DFT results

At the LAK on r2SCAN geometries level, a Ga atom (bonded to 4 O; 2.69 Å from the defect) at interstitial H (charge +1; as a hydroxyl; nearest metals Ga at 2.4 Å, Ga at 2.5 Å, Ga at 2.6 Å, Ga at 2.6 Å and Ga at 2.7 Å) in a-Ga2O3 (remark: such values missed their lab check; a learned potential made the glass) shows a NQCC C_Q for Ga-71 of 11.5 MHz.
According to LAK on r2SCAN geometries, a Ga atom (bonded to 4 O; 2.89 Å from the defect) at an O vacancy (charge 0; the missing O was bonded to 3 In and 1 Ga; nearest metals In at 1.9 Å, In at 2.0 Å, In at 2.5 Å, Ga at 2.5 Å and Ga at 2.9 Å) in a-InGaZnO4 (remark: such values missed their lab check; a learned potential made the glass) has a NQCC C_Q for Ga-71 of -11.2 MHz.
According to HSE06 on r2SCAN geometries, a Ga atom (bonded to 4 O; 2.31 Å from the defect) at an O vacancy holding one H (charge +1; as H on metal; the missing O was bonded to 1 In and 3 Ga; nearest metals Ga at 1.6 Å, Ga at 2.3 Å, In at 2.4 Å, Ga at 2.5 Å and Ga at 3.1 Å) in amorphous In-Ga-Zn oxide (In:Ga:Zn = 1:3:2) (remark: such values missed their lab check; a learned potential made the glass) has a NQCC C_Q for Ga-71 of 38.3 MHz.